{"compound": "the reaction NH3* + O* → NH2* + OH* on Si-terminated TaSi2(10-12)", "method": "harmonic transition-state theory on rev-vdW-DF2", "remark": "this method missed its lab check on barriers; the surface itself rearranges; the barrier may be too low, as DFT didn't follow the whole path", "log10 of the forward rate constant in s⁻¹ (200 °C, per site at unit coverages)": 5.3, "log10 of the forward rate constant in s⁻¹ (300 °C, per site at unit coverages)": 6.5, "log10 of the forward rate constant in s⁻¹ (400 °C, per site at unit coverages)": 7.4}
{"compound": "the gas-phase dissociative ionization e⁻ + BCl(NH2)2 → BCl(NH2)⁺ + NH2 + 2 e⁻", "method": "ωB97M-V//ωB97X-D3(BJ)", "remark": "not checked against measurements", "thermochemical threshold energy at 0 K [eV]": 12.27}
{"compound": "adsorbed CCHC on Ir(111)", "method": "rev-vdW-DF2", "net Bader charge on the adsorbate [e]": -0.66, "work function change on adsorption (one adsorbate per 1.03 nm²) [eV]": -0.34, "highest harmonic wavenumber of the adsorbate [cm-1]": 3066}
{"compound": "polar orthorhombic (Pca21) HfO2 with La on 6.25% of the cation sites and Ta on 6.25% of the cation sites", "system": "single-domain (001) epitaxial film at +2% in-plane biaxial strain, single Hf28La2Ta2O64 SQS, 1 ∥ long axis, 3 ∥ polarization defined relative to the fluorite phase", "method": "r²SCAN+rVV10", "remark": "not checked against measurements", "piezoelectric constant d33,f of a clamped film (along its normal) [pm/V]": -6.97}